Computed values

Calculations on Mn adatom on freestanding h-BN monolayer with a B vacancy, biaxially stretched by 6% with rev-vdW-DF2 on r2SCAN+rVV10 geometries (remark: the same calculation in r2SCAN+rVV10 missed its lab check) yield an energy at the most stable site relative to an adatom on the pristine sheet of -8.65 eV and an energy at the through-sheet saddle point with respect to an adatom on the defect-free sheet of -8.63 eV.
Calculations on single Al atom on suspended single-layer 1T-ZrS₂ with one V_S in the top face with RPBE on r2SCAN+rVV10 geometries (remark: the same calculation in r2SCAN+rVV10 missed its lab check) yield an energy at the most stable site relative to an adatom on the pristine sheet of 0.05 eV and an energy at the through-sheet saddle point with respect to an adatom on the defect-free sheet of 1.87 eV.
With r2SCAN+rVV10, we obtain for a single In atom on free-standing graphene with a single C vacancy (biaxial tension, 6%) (remark: this method missed its lab check) an energy at the most stable site relative to an adatom on the pristine sheet of -2.26 eV and an energy at the through-sheet saddle point with respect to an adatom on the defect-free sheet of -1.88 eV.